Calculated properties

- CrMn3S6 (R-3), Pb substituting for Mn (site 2 of 2), 1 in 9: DFT (r2SCAN) substitutional energy 2.27 eV
- Ti₂WMoSe₈ (Imm2, no. 44), arsenic-on-selenium substitution (AsSe) (site 3 of 4), 1-in-16 replacement: rVV10 substitutional energy 1.68 eV
- Al₇P₄As₃ (R3, no. 146), sulfur-on-phosphorus substitution (SP) (site 2 of 2), 1-in-12 replacement: DFT (LDA) (remark: doubtful: it includes the strain energy of another functional's geometry) substitutional energy -0.04 eV
- V₃W₅ (Im3̄m, no. 229), molybdenum-on-tungsten substitution (Mo(W)) (next to 8 W), 1-in-20 replacement: hybrid DFT (HSE06) substitutional energy -0.04 eV
- SrMg2In9 (P4/mmm), Au substituting for Mg, 1 in 8: DFT (PBEsol) substitutional energy 0.23 eV
- delafossite PtCoO₂, beryllium-on-platinum substitution (BePt), 1-in-7 replacement: MS0 (remark: doubtful: it includes the strain energy of another functional's geometry) substitutional energy -1.03 eV
- InAl₂BP₄ (R3m, no. 160), gallium-on-aluminum substitution (GaAl) (site 1 of 2), 1-in-8 replacement: vdW-DF-cx (remark: doubtful: it includes the strain energy of another functional's geometry) substitutional energy 0.46 eV
- Ca₂NiTe₄O₁₀Cl₂ (P1̄, no. 2), bismuth-on-tellurium substitution (BiTe) (4-fold site), 1-in-8 replacement: DFT (r2SCAN) substitutional energy 0.39 eV
- CdI2-type HfS₂, rhodium-on-hafnium substitution (RhHf), 1-in-9 replacement: r²SCAN+D3(BJ)-ATM substitutional energy 5.09 eV
- AlB3P4 (R3m), S substituting for P (site 3 of 4), 1 in 16: r²SCAN+D3(BJ) (remark: doubtful: it includes the strain energy of another functional's geometry) substitutional energy -0.56 eV
- β-ZnMoO₄, tungsten-on-zinc substitution (WZn), 1-in-4 replacement: DFT (PBEsol) substitutional energy 0.00 eV
- Ba₃Zr₂PbO₉ (P3̄m1, no. 164), bismuth-on-zirconium substitution (BiZr), 1-in-6 replacement: MACE-MPA-0 (machine-learned potential) substitutional energy 7.26 eV
- O1-NiO₂, selenium-on-oxygen substitution (SeO), 1-in-18 replacement: r²SCAN+rVV10 substitutional energy 1.55 eV
- Sc2C (P-3m1), B substituting for C, 1 in 9: DFT (LDA) (remark: doubtful: it includes the strain energy of another functional's geometry) substitutional energy 1.46 eV
- Ca₂RuNiGe₂ (P4̄m2, no. 115), iron-on-ruthenium substitution (FeRu), 1-in-4 replacement: hybrid DFT (HSE06) (remark: doubtful: it includes the strain energy of another functional's geometry) substitutional energy 0.81 eV
- MgTiIrGa (F4̄3m, no. 216), niobium-on-titanium substitution (NbTi), 1-in-16 replacement: DFT (r2SCAN) substitutional energy 1.55 eV
- CuAu-ordered CuInS2 (P-4m2), Te substituting for In, 1 in 8: hybrid DFT (HSE06) (remark: doubtful: it includes the strain energy of another functional's geometry) substitutional energy 3.71 eV
- LaIrAl₆ (P4/mmm, no. 123), yttrium-on-lanthanum substitution (YLa), 1-in-4 replacement: optB88-vdW (remark: doubtful: it includes the strain energy of another functional's geometry) substitutional energy 0.47 eV
- 3R beta-CuCNS, selenium-on-nitrogen substitution (SeN), 1-in-13 replacement: MACE-MPA-0 (machine-learned potential) substitutional energy 2.08 eV
- ScHf₂B₆ (P3̄1m, no. 162), tungsten-on-hafnium substitution (WHf), 1-in-12 replacement: DFT (PBEsol) substitutional energy 1.38 eV
- SrHfO₃ (R3̄c, no. 167), vanadium-on-hafnium substitution, 1-in-6 replacement: hybrid DFT (HSE06) substitutional energy 3.18 eV
- Hf₃Si₂ (P4/mbm, no. 127), lutetium-on-hafnium substitution (LuHf) (4-fold site), 1-in-24 replacement: SevenNet-0 (machine-learned potential) substitutional energy 0.33 eV
- BiInMn₂O₆ (R3, no. 146), magnesium-on-manganese substitution (MgMn) (site 1 of 2), 1-in-8 replacement: DFT (LDA) (remark: doubtful: it includes the strain energy of another functional's geometry) substitutional energy -2.10 eV
- FeAl5 (I4/mcm), Hg substituting for Al (2-fold site), 1 in 40: PET-OMAD-S (machine-learned potential) substitutional energy 0.87 eV